Simulation summary

DD-r2SCAN gives Oᵢ-Sn_In in InGaZnO₄ in P2/m (cation-ordered structure, In site coordinated by 6 O, average distance 2.19 Å, total magnetic moment 1 μB for q = 0 and 0 μB for q = -1) (remark: one charge is never the lowest (negative U); it has rearranged away from the named sites; the pair isn't bound at some charges; the carrier changes its orbital on the way; one vibration describes it poorly; such barriers missed their lab check, and real ones can be far lower) an Eb,n (classical, CC diagram, q = 0 before capture) of 0.25 eV, a Marcus barrier for electron capture in charge state 0 of 0.01 eV and a Marcus barrier height for hole trapping at the defect with charge -1 of 0.21 eV. PBEsol gives a kink in a close-packed, triangular-microfaceted step of type B bounding the (111) terrace of Al in Fm3̄m (vicinal model: unreconstructed (13 15 7), interkink distance = 9.9 Å, terrace width = 8.2 Å, Al site average for coordination 7 within 3.41 Å) an outward relaxation perpendicular to the vicinal surface relative to the bulk-terminated position of -0.09 Å and a mean bond-length relaxation (d − d_bulk)/d_bulk of -1.6 %. PBEsol on HSE06 geometries gives Al on Hf's site next to Sc on Hf's site in monoclinic HfO2 in P21/c (charge -1, spin 1/2, about C1 symmetry, nucleus: Hf with 7 O at 2.03 to 2.29 Å, 2.12 Å from the atom with the most spin) (remark: this charge is never the stable one) a net spin within the atom's Voronoi cell of -0.011 electrons. r2SCAN on HSE06 geometries predicts that Nᵢ-Sc_Al in 2H-AlN (charge +2, spin 1/2, about Cs symmetry, nucleus: Al with 4 N at 1.85 to 1.95 Å, 4.49 Å from the atom with the most spin, mean of 2 alike) has an aluminum-27 nuclear quadrupole coupling eQV_zz/h of -6.71 MHz and a net spin within the atom's Voronoi cell of 0.002 electrons. DLPNO-CCSD(T)/CBS//B3LYP-D4 plus ωB97M-V/SMD solvation gives the aqueous reaction with reactants H₂O and AlCl₂(NH₂)(H₂O) and products NH₃ and AlCl₂(OH)(H₂O) (undissociated species, c = 1 mol/L, pure H2O as implicit solvent only) (remark: checked against only a few measurements) a reaction free energy at 25 °C of 33.0 kJ/mol. rev-vdW-DF2 predicts that the band of the skeletal bend at CH bonded to two C and Ir (mixed with the skeletal bend at Ir bonded to two C and 9 Ir; bend of CH bonded to two C and Ir; the highest in wavenumber of 4 such; 2 modes per cell) at the reacting site after the step RuCp2 → Ru(C5H5)* + C5H5* on Ir(111), with a quarter layer of O in fcc hollows (2×2) (1.0 nm² supercell) (remark: not checked against measurements; the product may have lower forms) has an infrared intensity per cell for polarization perpendicular to the surface of 0.3 km/mol. RPBE//rev-vdW-DF2 gives the reaction iPr-amd* → CH3CH(CH3)NCCH3* + CH3CH(CH3)N* on Ni/Si-terminated NiSi(010) (axes b < a < c) (iPr-amd: N,N'-diisopropylacetamidinate) (remark: not checked against measurements; may include a sideways shift of the top layer, which this method favours) an energy of reaction with all species adsorbed separately of -0.73 eV. optB88-vdW//rev-vdW-DF2 predicts that the reaction CoCp2(g) + 1/3 (CH3)2NNH2(g) → Co(s) + 2 CpH(g) + 2/3 HCN(g) (remark: this method missed its lab check, putting depositions too far uphill) has a reaction energy (electronic) of 0.54 eV, a ΔG_rxn (200 °C, each gas at 1 bar) of -0.58 eV, a ΔG_rxn (300 °C, each gas at 1 bar) of -0.79 eV and a ΔG_rxn (400 °C, each gas at 1 bar) of -0.99 eV.